Computed values

Crystal & Method & Remark & Result & expt. \\
\hline
I4/mmm La2O2Te(101) on Cmcm CaSO4(001), fit 2 & r²SCAN+rVV10 & - & W_sep 0.409 J/m2; shortest film–substrate distance 2.25 Å; interface dipole -1.09 eV & - \\
film of anti-ThCr2Si2-type Gd2BiO2(001) on hexagonal Nb2AlC(0001) & r²SCAN+rVV10 & - & W_sep 3.29 J/m2; shortest film–substrate distance 2.80 Å; contact potential difference Φ(Gd2BiO2) − Φ(Nb2AlC) 0.296 eV & - \\
film of fcc Pt(110) on fluorite-type PtIn2(111) & r²SCAN+rVV10 & - & W_sep 3.48 J/m2; shortest film–substrate distance 2.60 Å; contact potential difference Φ(Pt) − Φ(PtIn2) 1.16 eV & - \\
film of tetragonal CuInS2(110) on cubic Ge(110) & r²SCAN+rVV10 & - & W_sep 1.65 J/m2; shortest film–substrate distance 2.35 Å; interface dipole 0.0496 eV & - \\
film of layered LiNbO2(0001) on ferroelectric orthorhombic HfO2(210) & r²SCAN+rVV10 & - & W_sep 1.72 J/m2; shortest film–substrate distance 1.76 Å; interface dipole -2.36 eV & - \\
film of CsCl-type PrCd(100) on cubic TaN(100) & r²SCAN+rVV10 & - & W_sep 2.11 J/m2; shortest film–substrate distance 2.41 Å; contact potential difference Φ(PrCd) − Φ(TaN) -0.300 eV & - \\
film of rock-salt MgO(100) on orthorhombic Ba2PdF6(100), coincidence cell 2 & r²SCAN+rVV10 & - & W_sep 0.560 J/m2; shortest film–substrate distance 2.05 Å; interface dipole -0.00638 eV & - \\
Ni(111)/Al2O3(100) (β-gallia type) & r²SCAN+rVV10 & this method failed a lab check: a work of adhesion's change between two substrates & W_sep 0.820 J/m2; work of adhesion (lesser of the work of separation and twice the metal surface energy) 0.821 J/m2; equilibrium contact angle 132 ° & Ni on Al2O3: work of adhesion 0.518 J/m² (polycrystal, solid metal, sintered at 1400 C in Ar) \\
film of fcc Al(100) on rock-salt InTe(100) & r²SCAN+rVV10 & - & W_sep 0.809 J/m2; shortest film–substrate distance 2.80 Å; contact potential difference Φ(Al) − Φ(InTe) -0.113 eV & - \\
film of cubic NbO(100) on fcc Au(100) & r²SCAN+rVV10 & - & W_sep 3.56 J/m2; shortest film–substrate distance 2.75 Å; contact potential difference Φ(NbO) − Φ(Au) -2.17 eV & - \\
film of orthorhombic Sr3As4(010) on trigonal CaMg2Bi2(10-11) & r²SCAN+rVV10 & - & W_sep 0.620 J/m2; shortest film–substrate distance 2.70 Å; interface dipole -0.689 eV & - \\
film of orthorhombic BaTiO3(100) on cubic BaSnO3(110), coincidence cell 3 & r²SCAN+rVV10 & - & W_sep 1.35 J/m2; shortest film–substrate distance 1.94 Å; interface dipole 0.331 eV & - \\